formula, space group, functional, compression modulus [GPa]
CoFeB, #46, r2SCAN, 259
Pb₂Pt₃, #62, r2SCAN, 120
SnNiBaSe₂S₂, #125, r2SCAN, 30
CoFe₂Ba, #63, r2SCAN, 36
PtNiBa₂O₆, #31, r2SCAN+U, 81
Co₂GeSe, #31, r2SCAN+rVV10, 123
Sr₃GeSe₃S, #160, r2SCAN+rVV10, 43
Al₂AuRu, #123, r2SCAN, 185
La₄C₉, #161, r2SCAN+rVV10, 101
Bi₆CuRh₂, #8, r2SCAN, 39
Pt₃NiW₂, #47, r2SCAN, 304
ordered CsSbTe₀.₂₅SeS₀.₇₅, #2, r2SCAN+rVV10, 18
Th₃CeO₈, #47, r2SCAN, 197
H₄OCdCl₂I₂, #12, r2SCAN+rVV10, 12
ordered Mg₀.₅Zn₀.₅Al₂O₄, #160, r2SCAN, 208
Pb3CuRu4O14, R-3m, r2SCAN, 155